Simulation summary

| Crystal | Space group | Theory | Result |
|---|---|---|---|
| LaRh6Ge3Si | P-6m2 | r2SCAN meta-GGA | interband ε2 (3 eV) 15; interband ε2 (5 eV) 9.1 |
| Mg7Cu2Ga2 | C2/m | r2SCAN meta-GGA | absorption of a small sphere in water (400 to 700 nm) 8.8 μm²/μm³; absorption of a small sphere in water (700 to 1350 nm) 2.0 μm²/μm³ |